DFT results

Task: estimate the DFT-HSE06 result for TaNbCl8 (C2).
Answer: theoretical band gap 2.1 eV

Q: What does DFT-HSE06 give for anti-Ruddlesden-Popper Ca4Sb2O (I4/mmm)?
A: The theoretical band gap is 1.6 eV.

Task: estimate the DFT-HSE06 result for cubic calcium metasilicate perovskite.
Answer: theoretical band gap 5.9 eV

Q: What does DFT-HSE06 give for cubic cesium auride oxide (Pm-3m)?
A: The theoretical band gap is 0.8 eV.

Task: estimate the DFT-HSE06 result for monoclinic Nb2NF7 (C2/m).
Answer: theoretical band gap 4.4 eV

Q: What does GW (G0W0 from r²SCAN) give for hexagonal AlGaCaAs2 (P63mc)?
A: The theoretical band gap is 1.0 eV.

Task: estimate the DFT-HSE06 result for tetragonal UBaNa2OS4 (P4/m).
Answer: theoretical band gap 1.6 eV

Task: estimate the DFT-HSE06 result for trigonal ScBeLiN2 (P3m1).
Answer: theoretical band gap 3.0 eV

Q: What does GW (G0W0 from r²SCAN) give for tetragonal In2LiPS2 (P-4m2) (start: r²SCAN)?
A: The theoretical band gap is 2.3 eV.

Q: What does HSE06+D3 give for rhombohedral In2Bi2TeSe5 (R3m)?
A: The theoretical band gap is 0.9 eV.

In the lab, Nb2O5 (amorphous) shows a band gap of 3.4 eV.
Task: estimate the DFT-HSE06 result for monoclinic niobium pentoxide (C2).
Answer: theoretical band gap 3.7 eV

Task: estimate the r²SCAN+rVV10 result for orthorhombic Cd2CaI4Br2 (Pmmn).
Answer: theoretical band gap 2.7 eV

Q: What does r²SCAN+rVV10 give for tetragonal Cd4Au4Cs (P4/mmm)?
A: The theoretical band gap is 0.0 eV.

Q: What does r²SCAN+rVV10 give for orthorhombic ZrBr2Cl (Cmcm)?
A: The theoretical band gap is 0.0 eV.

Task: estimate the r²SCAN+rVV10 result for orthorhombic KSbBr4 (Pnna).
Answer: theoretical band gap 3.1 eV

Task: estimate the G0W0 with spin-orbit coupling result for Rb2SnBi2 (Ibam).
Answer: theoretical band gap 0.7 eV